DFT results

zinc blende HgTe(110) slab, film 9.2 angstroms in thickness
functional: LDA
electron affinity: 4.5 eV
expt.: HgTe (F-43m): electron affinity 5.5 eV

β-GaAlO3 (space group C2/m), (100) surface, 11.9 Å film
functional: GGA-PBEsol
electron affinity: 4.2 eV

Bi₂Te₃, free-standing 2D crystal
functional: GGA-PBEsol
electron affinity: 4.5 eV

alpha-SnO (space group P4/nmm), free-standing 2D crystal, number of layers: 2
functional: LDA
electron affinity: 3.5 eV
expt.: SnO (P4/nmm): electron affinity 3.8 eV (printed film about 4 nm thick, UPS)

w-AlN(101̄0) slab, film 5.4 angstroms in thickness
functional: HSE06@PBE
electron affinity: 2.8 eV
expt.: AlN (P63mc): electron affinity 1.9 eV

BiAs₂SbSe₃Te₃, free-standing 2D crystal
functional: HSE
remark: doubtful
electron affinity: 4.5 eV

Ga₄PAs₃(010) slab (space group Cm), film 4.0 angstroms in thickness
functional: GGA-PBE
electron affinity: 3.7 eV

Sb₄Se₃Te₃ (space group Pm), free-standing 2D crystal, 1-layer
functional: LDA
electron affinity: 4.2 eV

PbSe (space group Cmcm), free-standing 2D crystal, number of layers: 2
functional: LDA
electron affinity: 3.8 eV
expt.: PbSe (Fm-3m): electron affinity 4.2 eV

GaAlAs₂(100) slab (space group C2), film 8.1 angstroms in thickness
functional: GGA-PBE
electron affinity: 4.0 eV

In₂GaN₃(100) slab (space group Cmc2₁), film 5.2 angstroms in thickness
functional: LDA
electron affinity: 4.9 eV

Pt2SSe3 (space group Pm), sheet, 2 layers
functional: optB88-vdW
remark: doubtful
electron affinity: 4.5 eV

Cd₅SSe₄(100) slab (space group Imm2), film 8.7 angstroms in thickness
functional: GGA-PBE
electron affinity: 4.4 eV

anatase-type ZrO2 (space group I41/amd), (001) surface, 13.3 Å film
functional: HSE06@PBE
electron affinity: 2.0 eV
expt.: ZrO2 (phase not stated): electron affinity 2.4 eV

GeSi₃O₈(001) slab (space group Immm), film 9.1 angstroms in thickness
functional: PBE+D3(BJ)
electron affinity: 5.3 eV

SnGe2Se3 (space group P3m1), (11-20) surface, 4.0 Å film
functional: HSE
electron affinity: 3.6 eV